1. lithium cadmium aluminum selenide LiCd<sub>2</sub>AlSe<sub>4</sub> [I-4]: HLE16 average electron effective mass 0.28 mₑ
2. ScBiO<sub>2</sub>I<sub>2</sub> [P4mm]: HSE06+D3(BJ) average electron effective mass 0.27 mₑ
3. Fr<sub>5</sub>CuO<sub>2</sub>Se [P4/mmm]: PBEsol average electron effective mass 0.37 mₑ
4. SnGe7As8Se8 [P2]: rVV10 average electron effective mass 0.31 mₑ
5. sodium hexafluorobismuthate (NaBiF₆) [R3̄]: r2SCAN average electron effective mass 1.25 mₑ
6. AsSeCl [P6<sub>3</sub>mc]: r2SCAN+D3(BJ) average electron effective mass 0.31 mₑ
7. barium indium tin hydride BaInSnH [P3m1]: r2SCAN average electron effective mass 0.05 mₑ
8. barium bismuth tantalum oxide Ba<sub>4</sub>BiTaO<sub>8</sub> [Cmmm]: PBEsol average electron effective mass 0.56 mₑ
9. KSr<sub>2</sub>SbO [P4/mmm]: r2SCAN average electron effective mass 0.19 mₑ
10. aluminum gallium niobium oxide AlGaNb<sub>2</sub>O<sub>8</sub> [Cm]: PBEsol (remark: doubtful) average electron effective mass 1.42 mₑ
11. silver indium gallium oxide Ag<sub>2</sub>InGaO<sub>4</sub> [R-3m], 1 + 1 superlattice: mBEEF average electron effective mass 0.32 mₑ
12. cesium scandium telluride CsScTe<sub>2</sub> [R-3m]: LDA average electron effective mass 0.46 mₑ
13. cesium rubidium silver antimonide CsRbAgSb [P2<sub>1</sub>/m]: SCAN+rVV10 (remark: doubtful) average electron effective mass 0.42 mₑ
14. calcium zinc arsenide CaZn<sub>2</sub>As<sub>2</sub> [P-3m1], -1% biaxial strain in the (0001) plane: r2SCAN average electron effective mass 0.30 mₑ
15. BaSrBi<sub>2</sub>O<sub>2</sub>Se<sub>3</sub> [Cm]: rSCAN (remark: doubtful) average electron effective mass 0.34 mₑ
16. Cd<sub>5</sub>S<sub>3</sub>SeTe [Imm2]: EV93 average electron effective mass 0.15 mₑ